Calculated properties

formula; space group; case; method; result
tetragonal strontium titanate; -; O-vacancy-assisted migration of O-site S, +2 charge state; DFT-HSE06; "three-dimensional migration energy 0.87 eV; highest saddle-point energy for solute jumps 0.72 eV"
cadmium zinc telluride (Cd7ZnTe8); F-43m; (100) face, terminated by half a plane of Cd, with 4 Te beneath, from the bulk band edges; r2SCAN+rVV10; ionization potential 5.27 eV